Relaxed structures from a DFT study of interstitial Be at the B core of the 30° Shockley partial in BAs (F-43m)

They can include metastable forms and reference structures, such as a clean host or a free molecule. Learned potentials proposed many of the starting structures, and made any amorphous part.

The host after the guest has left (288 As and 288 B atoms), relaxed in r2SCAN:
576
Lattice="18.0959 -16.6167 0.8433 17.1672 16.6167 -0.6945 0 0 13.5337" pbc="T T T"
As 10.552 7.949 -0.279
B 12.533 8.621 -0.188
B 24.258 8.633 -0.197
As 12.551 10.694 -0.172
B 14.576 3.107 -0.058
As 14.526 5.179 -0.117
As 20.396 5.177 -0.086
B 16.482 5.866 -0.091
B 22.335 5.873 -0.126
As 16.465 7.937 -0.105
As 22.317 7.934 -0.137
B 18.42 8.624 -0.097
As 18.427 10.694 -0.073
B 14.522 11.389 -0.088
B 20.379 11.382 -0.09
As 18.506 2.413 -0.017
B 20.442 3.109 -0.04
As 14.562 13.462 -0.002
As 20.407 13.453 -0.034
B 16.545 14.162 0.017
As 16.659 -0.352 0.089
B 12.797 0.335 0.078
B 18.589 0.341 0.069
As 10.905 -0.385 0.155
B 10.939 -2.471 0.26
B 9.052 -5.303 0.41
B 26.679 -5.139 0.448
As 9.054 -3.282 0.404
As 26.672 -3.03 0.396
As 7.091 -5.939 0.509
B 5.179 -2.473 0.614
As 5.23 -0.371 0.747
B 28.718 -2.44 0.777
B 3.348 0.352 0.834
As 28.978 -0.378 1.043
As 34.768 -0.361 0.989
B 32.842 0.34 1.042
As 3.548 2.435 1.012
B 5.552 3.113 1.084
As 5.594 5.191 1.156
B 29.128 3.16 1.301
As 29.142 5.219 1.334
B 7.578 5.857 1.314
As 27.189 2.529 1.431
B 9.56 8.663 1.375
As 9.648 2.368 1.498
As 11.563 5.175 1.49
B 25.255 5.896 1.463
As 13.517 7.945 1.531
As 25.241 7.95 1.467
B 27.258 0.499 1.643
B 11.607 3.095 1.562
B 23.364 3.119 1.598
As 17.469 5.174 1.611
As 23.321 5.187 1.554
B 13.529 5.868 1.554
B 19.416 5.864 1.604
As 19.396 7.931 1.591
B 15.484 8.629 1.581
B 21.343 8.619 1.565
As 15.497 10.704 1.607
As 21.343 10.682 1.582
B 17.461 11.391 1.628
As 25.373 -0.333 1.704
B 21.532 0.348 1.733
As 15.573 2.413 1.661
As 21.435 2.418 1.653
B 17.518 3.104 1.661
As 17.505 13.465 1.692
B 19.462 14.161 1.683
As 8.096 -0.563 1.752
As 13.746 -0.361 1.804
As 19.597 -0.351 1.764
B 9.905 0.315 1.812
B 15.675 0.342 1.771
As 15.784 -14.184 1.872
B 17.745 -13.479 1.857
As 17.794 -11.407 1.914
B 19.757 -10.716 1.927
As 19.774 -8.641 1.949
As 15.847 -5.88 1.936
B 17.792 -5.186 1.921
As 17.746 -3.115 1.871
As 23.614 -3.1 1.92
B 13.836 -2.433 1.888
B 19.689 -2.423 1.864
B 13.914 -10.706 1.968
As 13.917 -8.642 1.984
B 21.737 -7.953 1.986
B 15.863 -7.948 1.95
As 21.726 -5.876 1.963
B 11.944 -5.213 1.996
B 23.683 -5.177 2.015
As 11.913 -3.145 1.954
B 25.543 -2.397 1.977
As 25.69 -8.661 2.13
B 10.023 -7.986 2.089
As 10.015 -5.935 2.093
B 8.071 -2.569 2.085
As 27.67 -5.857 2.186
B 6.119 -5.255 2.221
B 29.671 -5.219 2.332
As 6.132 -3.202 2.257
B 6.35 0.319 2.415
As 29.659 -3.184 2.508
B 31.679 -2.47 2.547
As 2.389 -0.361 2.508
B 0.472 0.349 2.559
As 31.876 -0.38 2.732
B 29.964 0.283 2.811
As 6.557 2.388 2.769
As 30.048 2.416 2.964
B 28.171 5.906 3.049
B 8.578 3.033 3.092
As 8.579 5.144 3.053
As 26.219 5.247 3.147
B 10.554 5.862 3.145
As 10.552 7.963 3.104
B 27.356 0.418 3.214
B 26.234 3.21 3.168
As 22.321 7.933 3.243
B 12.529 8.642 3.208
B 24.265 8.625 3.18
As 12.546 10.727 3.215
As 12.619 2.404 3.304
As 24.335 2.438 3.298
B 14.572 3.104 3.328
B 20.45 3.105 3.341
As 14.524 5.178 3.267
As 20.402 5.174 3.295
B 16.481 5.865 3.292
B 22.343 5.87 3.255
As 16.465 7.937 3.278
B 18.421 8.625 3.286
As 18.431 10.697 3.308
B 14.525 11.401 3.301
B 20.385 11.385 3.291
As 20.422 13.458 3.344
B 18.61 0.341 3.446
B 24.407 0.359 3.419
As 18.513 2.412 3.364
As 14.581 13.478 3.382
B 16.551 14.167 3.401
As 18.704 -14.177 3.533
As 16.677 -0.352 3.467
As 22.494 -0.342 3.457
B 12.74 0.334 3.482
B 14.829 -13.482 3.593
B 20.679 -13.477 3.554
As 14.87 -11.407 3.642
As 20.732 -11.405 3.619
B 16.824 -10.714 3.617
As 16.837 -8.641 3.637
B 18.792 -7.95 3.637
As 18.779 -5.877 3.622
B 14.866 -5.192 3.628
B 20.734 -5.187 3.638
As 14.824 -3.123 3.581
As 20.686 -3.114 3.582
B 10.926 -2.459 3.647
B 16.758 -2.424 3.552
B 22.634 -2.414 3.595
As 10.809 -0.392 3.558
B 22.707 -10.723 3.677
As 22.728 -8.641 3.694
B 12.942 -7.957 3.688
As 12.929 -5.893 3.676
As 24.702 -5.852 3.738
As 26.651 -2.983 3.663
As 11.003 -8.661 3.754
B 24.697 -7.949 3.784
B 9.028 -5.24 3.797
B 26.657 -5.095 3.801
As 9.016 -3.172 3.794
As 7.089 -5.935 3.889
B 5.209 -2.477 3.993
As 5.346 -0.39 4.104
B 3.42 0.344 4.186
As 34.758 -0.355 4.387
B 32.838 0.353 4.448
As 3.563 2.431 4.386
B 5.561 3.11 4.456
As 5.601 5.194 4.533
As 29.029 -0.441 4.648
B 27.183 0.536 4.749
B 29.132 3.191 4.696
As 29.143 5.238 4.719
B 7.586 5.866 4.695
B 9.567 8.697 4.752
As 9.622 2.359 4.887
As 27.198 2.566 4.865
B 11.595 3.087 4.947
As 11.558 5.171 4.873
As 23.318 5.189 4.943
B 13.526 5.867 4.937
B 25.251 5.904 4.865
As 13.516 7.948 4.913
As 25.239 7.955 4.857
B 21.342 8.618 4.946
As 15.577 2.413 5.04
As 21.429 2.418 5.044
B 17.52 3.104 5.042
B 23.356 3.123 4.99
As 17.47 5.174 4.992
B 19.417 5.863 4.985
As 19.396 7.93 4.973
B 15.485 8.629 4.964
As 15.502 10.704 4.987
As 21.34 10.679 4.966
B 17.466 11.392 5.01
B 15.686 0.342 5.139
B 21.516 0.347 5.139
As 17.515 13.467 5.073
B 19.472 14.162 5.061
B 17.747 -13.471 5.242
As 13.763 -0.36 5.167
As 19.588 -0.351 5.161
As 25.409 -0.321 5.16
B 9.797 0.303 5.248
As 15.787 -14.172 5.26
As 17.796 -11.4 5.299
B 19.759 -10.709 5.312
As 19.777 -8.635 5.334
B 15.864 -7.945 5.335
As 15.848 -5.878 5.321
As 21.737 -5.867 5.349
B 17.793 -5.186 5.306
As 11.916 -3.145 5.329
As 17.746 -3.115 5.257
As 23.67 -3.088 5.328
B 13.84 -2.433 5.265
B 19.688 -2.423 5.253
B 25.645 -2.373 5.347
B 13.917 -10.697 5.353
As 13.919 -8.636 5.369
B 21.742 -7.946 5.371
B 11.946 -5.213 5.373
B 23.702 -5.168 5.4
As 25.697 -8.645 5.509
B 10.023 -7.986 5.459
As 10.017 -5.936 5.455
As 27.67 -5.8 5.549
B 6.114 -5.26 5.607
B 8.045 -2.563 5.551
B 29.654 -5.116 5.705
As 6.118 -3.211 5.655
As 29.777 -2.983 5.8
As 8.037 -0.558 5.913
As 2.424 -0.36 5.867
B 6.238 0.337 5.854
B 0.508 0.353 5.922
B 31.746 -2.411 5.952
As 31.86 -0.317 6.15
As 6.532 2.401 6.163
B 29.936 0.46 6.264
As 30.062 2.505 6.367
As 8.575 5.149 6.436
B 28.168 5.917 6.44
B 8.569 3.041 6.479
As 26.223 5.238 6.548
B 10.553 5.867 6.524
As 10.553 7.971 6.48
B 26.234 3.183 6.589
As 14.526 5.18 6.648
B 22.335 5.874 6.638
As 22.317 7.935 6.626
B 24.258 8.634 6.562
B 12.527 8.659 6.576
As 12.546 10.762 6.585
As 12.628 2.406 6.681
As 18.506 2.413 6.748
As 24.329 2.445 6.688
B 14.577 3.107 6.707
B 20.441 3.109 6.726
As 20.396 5.177 6.679
B 16.483 5.866 6.674
As 16.466 7.938 6.66
B 18.422 8.624 6.669
As 18.429 10.695 6.692
B 14.532 11.409 6.676
B 20.381 11.382 6.675
As 20.409 13.454 6.731
As 22.512 -0.341 6.85
B 12.798 0.335 6.843
B 18.59 0.341 6.833
B 24.435 0.375 6.819
As 14.61 13.481 6.768
B 16.575 14.171 6.789
As 18.718 -14.173 6.911
B 20.691 -13.476 6.931
B 16.753 -2.424 6.936
As 10.906 -0.385 6.919
As 16.66 -0.353 6.853
B 14.847 -13.452 6.984
As 14.882 -11.388 7.029
As 20.739 -11.402 6.999
B 16.833 -10.702 7.002
As 16.843 -8.633 7.022
B 18.796 -7.944 7.021
As 18.783 -5.873 7.006
B 14.863 -5.19 7.012
B 20.738 -5.183 7.022
As 14.819 -3.121 6.965
As 20.692 -3.111 6.966
B 10.939 -2.471 7.025
B 22.643 -2.412 6.983
B 22.715 -10.722 7.059
As 10.997 -8.646 7.141
As 22.736 -8.636 7.077
B 12.94 -7.952 7.073
As 12.924 -5.889 7.06
As 24.714 -5.844 7.13
B 24.709 -7.942 7.169
B 9.052 -5.303 7.174
B 26.691 -5.114 7.215
As 9.054 -3.282 7.168
As 26.706 -3.006 7.151
As 7.091 -5.938 7.27
B 5.181 -2.473 7.379
B 28.734 -2.34 7.504
As 5.233 -0.37 7.511
B 3.353 0.354 7.598
As 34.803 -0.352 7.755
B 32.898 0.366 7.811
As 3.552 2.438 7.778
As 28.875 -0.268 7.944
B 5.555 3.115 7.85
As 5.598 5.195 7.922
B 29.118 3.206 8.094
As 29.139 5.248 8.113
B 7.583 5.862 8.081
B 9.569 8.671 8.142
B 25.238 5.936 8.24
As 25.233 7.975 8.236
As 9.649 2.369 8.264
As 27.181 2.542 8.285
B 11.607 3.097 8.326
As 11.563 5.178 8.253
As 23.313 5.201 8.324
B 13.528 5.873 8.315
As 13.515 7.956 8.29
B 15.484 8.632 8.345
B 21.342 8.621 8.33
As 21.343 10.683 8.348
As 15.572 2.412 8.425
As 21.422 2.422 8.424
B 17.516 3.105 8.426
B 23.345 3.135 8.372
As 17.468 5.175 8.376
B 19.415 5.865 8.369
As 19.396 7.932 8.357
As 15.5 10.706 8.371
B 17.465 11.393 8.394
As 8.097 -0.563 8.517
As 19.581 -0.35 8.536
As 25.393 -0.293 8.546
B 15.674 0.342 8.535
B 21.503 0.349 8.513
As 17.517 13.466 8.465
B 19.471 14.162 8.454
As 15.812 -14.162 8.641
B 17.764 -13.467 8.623
As 17.745 -3.115 8.639
B 19.687 -2.422 8.634
As 13.745 -0.36 8.569
B 9.906 0.316 8.577
As 17.805 -11.397 8.681
B 13.917 -10.692 8.739
B 19.765 -10.708 8.694
As 19.781 -8.634 8.716
B 15.866 -7.942 8.718
As 15.848 -5.876 8.703
As 21.737 -5.868 8.733
B 17.793 -5.184 8.688
As 11.912 -3.142 8.72
As 23.668 -3.091 8.718
B 13.835 -2.432 8.653
As 13.92 -8.632 8.753
B 21.745 -7.947 8.754
B 11.944 -5.21 8.763
B 23.701 -5.17 8.789
B 25.628 -2.357 8.764
As 25.697 -8.653 8.895
B 10.02 -7.976 8.858
As 10.015 -5.928 8.86
B 8.072 -2.569 8.851
As 27.681 -5.844 8.951
B 6.119 -5.254 8.986
As 6.133 -3.201 9.022
B 27.169 0.582 8.95
B 29.669 -5.18 9.118
As 29.723 -3.101 9.197
B 6.35 0.318 9.182
B 31.727 -2.435 9.297
As 2.403 -0.36 9.276
B 0.494 0.352 9.326
As 31.924 -0.349 9.472
As 6.557 2.388 9.536
B 30.044 0.354 9.553
As 30.09 2.458 9.715
As 8.579 5.142 9.819
B 28.166 5.93 9.822
B 8.578 3.032 9.858
B 26.205 3.296 9.929
As 26.203 5.3 9.917
B 10.555 5.857 9.909
As 10.554 7.955 9.87
As 14.524 5.177 10.029
B 22.335 5.879 10.023
As 16.465 7.937 10.043
As 22.317 7.94 10.012
B 12.53 8.638 9.968
B 24.26 8.638 9.952
As 12.548 10.721 9.983
As 12.618 2.404 10.069
As 18.506 2.415 10.132
As 24.322 2.46 10.06
B 14.572 3.104 10.091
B 20.44 3.111 10.109
As 20.396 5.179 10.063
B 16.481 5.865 10.058
B 18.422 8.625 10.053
As 18.431 10.696 10.076
B 14.525 11.397 10.064
B 20.386 11.384 10.059
As 14.576 13.47 10.144
As 20.425 13.457 10.115
As 16.67 -0.351 10.235
As 22.468 -0.337 10.23
B 12.74 0.335 10.248
B 18.597 0.343 10.215
B 24.356 0.369 10.177
B 16.551 14.166 10.169
As 18.716 -14.173 10.301
B 20.687 -13.474 10.322
As 14.821 -3.121 10.347
As 20.688 -3.113 10.348
B 16.753 -2.423 10.317
As 10.809 -0.392 10.325
B 14.858 -13.459 10.357
As 14.884 -11.392 10.408
As 20.737 -11.401 10.386
B 16.834 -10.704 10.384
B 22.713 -10.72 10.445
As 16.843 -8.634 10.404
B 18.796 -7.945 10.404
As 12.929 -5.888 10.444
As 18.781 -5.874 10.389
B 14.866 -5.189 10.395
B 20.735 -5.185 10.405
B 10.926 -2.458 10.414
B 22.637 -2.408 10.366
As 11.002 -8.646 10.525
As 22.734 -8.637 10.462
B 12.943 -7.948 10.457
As 24.713 -5.852 10.515
As 26.705 -3.03 10.546
B 24.708 -7.948 10.554
B 9.027 -5.236 10.566
B 26.691 -5.136 10.599
As 9.016 -3.17 10.562
As 7.087 -5.926 10.659
B 5.212 -2.479 10.763
B 27.234 0.569 10.781
B 28.743 -2.395 10.891
As 5.348 -0.391 10.874
B 3.421 0.342 10.958
As 34.774 -0.357 11.148
As 29.001 -0.326 11.174
B 32.863 0.35 11.197
As 3.563 2.429 11.155
B 5.56 3.106 11.224
As 5.6 5.189 11.301
B 29.139 3.192 11.431
As 27.216 2.519 11.497
As 29.147 5.238 11.478
B 7.583 5.855 11.463
B 9.566 8.66 11.528
As 11.558 5.166 11.64
B 25.241 5.927 11.632
As 25.235 7.97 11.63
As 9.621 2.357 11.655
B 11.594 3.084 11.713
B 23.343 3.135 11.748
As 23.312 5.2 11.709
B 13.528 5.859 11.699
As 13.518 7.934 11.675
As 19.394 7.931 11.742
B 15.484 8.625 11.729
B 21.34 8.619 11.716
As 21.34 10.68 11.736
As 25.519 -0.282 11.788
As 15.575 2.414 11.808
As 21.42 2.423 11.808
B 17.518 3.106 11.81
As 17.468 5.175 11.761
B 19.414 5.865 11.754
As 15.499 10.7 11.755
B 17.463 11.39 11.777
As 17.506 13.464 11.842
B 19.468 14.16 11.83
As 13.761 -0.359 11.936
As 19.574 -0.35 11.927
B 15.683 0.343 11.908
B 21.495 0.351 11.9
As 15.799 -14.175 12.023
B 17.755 -13.472 12.009
As 17.739 -3.115 12.02
B 13.839 -2.431 12.032
B 19.677 -2.422 12.013
B 9.797 0.302 12.015
As 17.799 -11.401 12.066
B 13.919 -10.695 12.117
B 19.761 -10.709 12.079
As 13.921 -8.634 12.135
As 19.778 -8.635 12.1
B 15.865 -7.944 12.101
B 21.743 -7.947 12.138
As 15.847 -5.877 12.087
As 21.737 -5.867 12.115
B 11.946 -5.211 12.141
B 17.79 -5.185 12.071
As 11.916 -3.144 12.097
As 23.67 -3.082 12.095
B 25.642 -2.35 12.135
B 10.021 -7.98 12.23
As 10.017 -5.932 12.225
B 23.702 -5.167 12.17
As 25.694 -8.661 12.279
As 27.674 -5.857 12.34
B 8.046 -2.563 12.32
B 6.114 -5.259 12.379
As 6.119 -3.21 12.426
B 29.664 -5.205 12.51
As 29.702 -3.132 12.603
As 2.418 -0.362 12.64
B 6.237 0.335 12.624
B 31.7 -2.448 12.689
As 8.037 -0.559 12.683
B 0.497 0.348 12.695
As 31.855 -0.358 12.861
B 29.936 0.357 12.911
As 6.531 2.398 12.931
As 30.051 2.445 13.088
B 8.567 3.036 13.247
As 8.573 5.141 13.206
B 28.173 5.906 13.197
B 26.251 3.146 13.263
As 26.233 5.214 13.28
B 10.551 5.854 13.295
As 24.336 2.445 13.423
B 24.47 0.385 13.491
As 12.627 2.405 13.45
As 22.528 -0.341 13.577
As 18.713 -14.178 13.682
B 14.835 -13.476 13.739
B 20.687 -13.48 13.701
As 14.818 -3.121 13.732
As 20.676 -3.111 13.719
B 16.752 -2.424 13.702
B 22.618 -2.413 13.73
As 14.875 -11.404 13.79
As 20.736 -11.406 13.767
B 16.827 -10.711 13.767
B 22.711 -10.727 13.826
As 16.839 -8.64 13.787
As 22.731 -8.642 13.844
B 12.94 -7.955 13.839
B 18.793 -7.948 13.787
As 12.924 -5.891 13.828
As 18.779 -5.876 13.77
B 14.862 -5.191 13.78
B 20.732 -5.185 13.785
As 10.998 -8.653 13.906
B 24.703 -7.953 13.936
As 24.704 -5.857 13.897
